Simulation summary

compound & symmetry & system & method & remark & result \\
\hline
Hf6O & C2/m & point defect S_O, 1 in 4 & DFT (r2SCAN) & - & density of states within about 0.4 eV of the Fermi level 0.575 states/eV per atom \\
In4Co2Sc3 & P-6 & - & DFT (r2SCAN) & - & lattice constant a 7.699 Å; lattice constant c 3.353 Å \\
Sn4VSe10 & C2/m & freestanding sheet, 1 layer & WC & - & net magnetic moment 0.06 μB per atom \\
Al5Ni2Ti(100) & I4/mmm & 5.9 Å film & SG4 & - & work function 4.46 eV \\
SiBiTe3 & P-31m & - & HSE06+D3(BJ) & - & volume 30.9 Å³ per atom \\
V3Mo4 & I4/mmm & (100) surface, 4.6 Å film & DFT (LDA) & - & work function 4.34 eV \\
Ni4CaBaGe2(11-20) & P-6m2 & 10.2 Å film & DFT (PBEsol) & - & surface energy 1.24 J/m² \\
NbZrNO3 & P2_1 & - & MACE-MPA-0 (machine-learned potential) & - & lowest optical phonon at the zone centre (negative if imaginary) 116.4 cm⁻¹ \\
Sn3Pt2 & R-3c & - & r²SCAN+SOC & - & density of states within about 0.4 eV of the Fermi level 0.382 states/eV per atom \\
Lu3YLa2O9 & P3m1 & - & hybrid DFT (HSE06) & - & formation energy -3.54 eV per atom \\
Mg6Bi2N & Fm-3m & - & DFT (PBEsol) & - & volume 20.3 Å³ per atom \\
TiZr2N2 & C2/m & - & hybrid DFT (HSE06) & - & calculated band gap 0.00 eV \\
Al3InP2As2 & P-4m2 & point defect Be_Al (next to 2 As and 2 P), 1 in 12 & DFT (PBEsol) & doubtful & net spin moment of the cell 0.256 μB; largest spin moment on one atom 0.027 μB \\
MgAg2SnSe4 & I-42m & - & DFT (r2SCAN) & - & lattice constant a 5.943 Å; lattice constant c 12.42 Å \\
TiCu2Rb2Te4 & C222 & point defect Cd_Cu (site 2 of 2), 1 in 8 & DFT (PBEsol) & doubtful: the moment doesn't fit the electron count, so bands are partly filled on this k-mesh & net spin moment of the cell 0.568 μB; largest spin moment on one atom 0.193 μB \\
AuPd5(100) & C2/m & 6.8 Å film & DFT (PBEsol) & - & surface energy 1.60 J/m² \\
In4Al3GaS6Se2 & - & sheet & DFT (PBEsol) & - & formation energy -0.64 eV per atom \\
Mg8SiSn3 & Pm-3m & (111) surface, 11.5 Å film & DFT (PBEsol) & - & ionization potential 3.40 eV \\
CuPd8(110) & I4/mmm & 17.3 Å film & DFT (LDA) & doubtful: it includes the strain energy of another functional's geometry & surface energy 2.20 J/m² \\
Al6C3N2 & R-3m & point defect F_N, 1 in 8 & DFT (PBEsol) & - & calculated gap between filled and empty levels 0.021 eV \\
FeTl3Cl5 & Fmmm & - & PBEsol+DMFT & - & largest lasting moment of a d shell in the paramagnet 3.830 μB; largest instantaneous moment of a d shell 3.854 μB \\
AlGa2N2As & Imm2 & point defect In_Al, 1 in 5 & DFT (LDA) & doubtful: it includes the strain energy of another functional's geometry & substitution energy 1.72 eV \\
SnFe2ScO6 & R3 & point defect Fe_Sc⁰, 40-atom cell & hybrid DFT (HSE06) & - & density of states within about 0.4 eV of the Fermi level 0.121 states/eV per atom; spin polarisation near the Fermi level 62.02 %; net spin moment of the cell 3 μB; largest spin moment on one atom 4.123 μB \\
MnFe2Co & P-6m2 & (11-20) surface, 6.1 Å film & vdW-DF-C09 & doubtful & density of states within about 0.2 eV of the Fermi level 1.249 states/eV per atom; spin polarisation near the Fermi level -0.77 %; largest spin moment on one atom 2.691 μB \\